First-principles data

compound  case  method  remark  adsorption energy (negative if bound) [eV]
XeF2 adsorbed on dried amorphous SiO2, with strained, exposed Si and 1.4 free OH per nm²  coverage 0.69 per nm², intact  HSE06-D3//r2SCAN+rVV10  the same calculation in r2SCAN+rVV10 missed its lab check; one small patch, and a learned potential made the glass; the surface is metastable, as it has a lower form; at best metastable, as a reacted form is lower in r2SCAN+rVV10  -0.87